DFT results

Calculations on substitutional Ir on the Zn site (Ir<sub>Zn</sub>) in cubic MgZn<sub>7</sub>Se<sub>8</sub> [F-43m] (ordered alloy, Wyckoff position 4b, coordinated by 4 Se at an average distance of 2.47 Å) with DD-RSH-CAM yield a nearest-neighbour distance d<sub>NN</sub> of Ir (neighbour: Se), charge +2 of 2.37 Å, an off-center displacement of Ir (charge state +2) of 0.06 Å, a nearest-neighbour distance d<sub>NN</sub> of Ir (neighbour: Se), charge +1 of 2.39 Å, an off-center displacement of Ir (charge state +1) of 0.05 Å, a nearest-neighbour distance d<sub>NN</sub> of Ir (neighbour: Se), charge 0 of 2.49 Å and an off-center displacement of Ir (charge state 0) of 0.00 Å.